First-principles data

With DFT-PBE, we obtain for LuFe2Ga2Al in P6/mmm a lattice constant a of 8.976 angstrom and a c-axis length of 4.082 angstrom.
With rVV10, we obtain for InAlBN3 in P-3m1 (constrained to the GaAlBN3 lattice) a ⟨d_NN⟩ of 1.936 angstrom and a mean distance d_avg of the 3 nearest atoms from the In site of 2.809 angstrom.